LDA run on cubic BaPbO3 (space group Pm-3m) (remark: doubtful) finished: D(E) averaged from about 0.2 eV below to about 0.2 eV above E_F = 0.138 states/eV per atom
PBEsol run on Mn3Fe3Ga2 (space group C2/m) finished: D(E) averaged from about 0.2 eV below to about 0.2 eV above E_F = 0.916 states/eV per atom, degree of spin polarisation around E_F = 2.44 %, largest local spin magnetic moment μ_spin = 1.896 Bohr magnetons
RPBE run on monoclinic Ni3Cu3Sn2 (space group #6), uniaxial strain ε = -1.5% along [001] finished: D(E) averaged from about 0.2 eV below to about 0.2 eV above E_F = 0.510 states/eV per atom
PBEsol run on orthorhombic SnH4 (stannane) (space group #63) finished: D(E) averaged from about 0.2 eV below to about 0.2 eV above E_F = 0.142 states/eV per atom
LDA (VWN) run on orthorhombic Cu2AuAg (space group #25) finished: D(E) averaged from about 0.2 eV below to about 0.2 eV above E_F = 0.283 states/eV per atom
LDA run on orthorhombic AlCoPtNi (space group #47) finished: D(E) averaged from about 0.2 eV below to about 0.2 eV above E_F = 1.110 states/eV per atom, ⟨v_F⟩ = 2.344 10⁵ m/s, degree of spin polarisation around E_F = -44.97 %, largest local spin magnetic moment μ_spin = 1.098 Bohr magnetons
WC run on orthorhombic Au2PbPSb (space group #38), +4.5% biaxial strain parallel to (001) finished: D(E) averaged from about 0.2 eV below to about 0.2 eV above E_F = 0.463 states/eV per atom
r2SCAN+rVV10 run on hexagonal AsS (arsenic monosulfide) (space group #194) finished: D(E) averaged from about 0.2 eV below to about 0.2 eV above E_F = 0.433 states/eV per atom, ⟨v_F⟩ = 9.434 10⁵ m/s
optB88-vdW run on monoclinic Pt2S2SeTe (space group #8), uniaxial strain ε = -3% along [100] finished: D(E) averaged from about 0.2 eV below to about 0.2 eV above E_F = 0.223 states/eV per atom, elastic strain energy = 2.989 meV per atom, longitudinal stress in uniaxial tension (+) or compression (−) = -1.456 GPa
PBE run on trigonal CrTiHfN3 (space group #156), +2% biaxial strain parallel to (0001) finished: D(E) averaged from about 0.2 eV below to about 0.2 eV above E_F = 0.415 states/eV per atom, degree of spin polarisation around E_F = -3.21 %, largest local spin magnetic moment μ_spin = 2.005 Bohr magnetons, elastic strain energy = 11.31 meV per atom, mean in-plane normal stress in the tension-positive convention = 8.649 GPa
PW91+SOC run on hexagonal HfMoN2 (space group #187) finished: D(E) averaged from about 0.2 eV below to about 0.2 eV above E_F = 0.627 states/eV per atom, ⟨v_F⟩ = 2.828 10⁵ m/s
LDA run on hexagonal In2MnFeO6 (space group #187), [0001], [1-100] shear strain component = +1.12% (remark: doubtful) finished: D(E) averaged from about 0.2 eV below to about 0.2 eV above E_F = 0.099 states/eV per atom, degree of spin polarisation around E_F = -37.84 %